First-principles data

Task: estimate the HSE06 result for a (100)-oriented surface of La3PtTe2 (I4/mmm, no. 139) (film thickness 4.5 Å).
Answer: work function 2.67 eV